Simulation summary

compound  space group  functional  result
V3W13SnAs  I4mm  r2SCAN  volume 16.1 Å³/atom
CsAlI4  Pnma, No. 62  r²SCAN+rVV10  ρ_calc 3.99 g/cc; energy relative to competing phases 22 meV/atom; crystal binding energy relative to isolated atoms 2.88 eV per atom
InAlP2  Pna21  r2SCAN  formation energy per atom -0.56 eV per atom
La2TiIrO6  P2_1/c, No. 14  r2SCAN  formation energy per atom -2.88 eV per atom
SnTa2F12  P2_13, No. 198  r2SCAN  ρ_calc 5.04 g/cc; energy relative to competing phases 5 meV/atom; crystal binding energy relative to isolated atoms 5.22 eV per atom
Bi2ZnTiMoO9  C2, No. 5  HSE06  calculated band gap 3.16 eV
Bi2Mg4O9  Pbcn, No. 60  r2SCAN  volume 11.6 Å³/atom
Ni3PtGe4  Pm  r2SCAN  formation energy per atom -0.31 eV per atom